Simulation summary

Within r2SCAN meta-GGA, the (10-11) Ba3FeNb2O9 surface (P-3m1) is found to have a surface energy γ of 1.11 J/m². Within GGA-PBEsol, the (131) C49 HfSi2 surface (Cmcm) is found to have a surface energy γ of 1.75 J/m². the (010) Ba2PdGe3 surface (Fmmm) was studied in GGA-PBEsol, where its surface energy γ equals 0.87 J/m². Within r2SCAN meta-GGA, the (110) Sc3Ga5O12 surface (Ia-3d) is found to have a surface energy γ of 1.85 J/m². A (211)-oriented surface of keatite (SiO2) was studied in r2SCAN meta-GGA (remark: may be polar), where its surface energy γ equals 2.04 J/m². Measurements on SiO2 (amorphous) find a mean surface energy of 0.259 J/m² (296 K, heat of solution). Within r²SCAN+rVV10, the (110) surface of La3TlO (Pm-3m) is found to have a surface energy γ of 1.27 J/m². Within r2SCAN meta-GGA, the (20-1) Ti3O4F surface (C2/m) is found to have a surface energy γ of 0.91 J/m². The (01-11) surface of Li7In2 (P-3m1) was studied in r2SCAN meta-GGA, where its surface energy γ equals 0.63 J/m². Within r2SCAN meta-GGA, the (100) Ba2DyBiO6 surface (Fm-3m) is found to have a surface energy γ of 1.06 J/m². Within r2SCAN meta-GGA, the (100) surface of Ag2ZnAl (Pmm2) is found to have a surface energy γ of 0.92 J/m². the (011) BaLaAlO4 surface (P212121) was studied in r2SCAN meta-GGA, where its surface energy γ equals 1.06 J/m². the (001) CoCdIn2 surface (P42/mnm) (ISPIN = 1) was studied in RPBE, where its surface energy γ equals 0.74 J/m².